DFT results

HSE06 hybrid DFT gives Zn6SeSTe4 (space group I222) a calculated band gap of 1.20 eV.
vdW-DF predicts that Ga2Te3 (space group P21/m) has a calculated band gap of 0.00 eV. In the lab, Ga2Te3 (sphalerite type, F-43m) shows a band gap of 1.1 eV.
DFT-LDA gives Sc2InAlN4 (space group R-3m) (-1.5% biaxial strain in the (0001) plane) a calculated band gap of 1.21 eV.
HISS predicts that Al3CuPt2Y3 (space group P-62m) has a calculated band gap of 0.00 eV.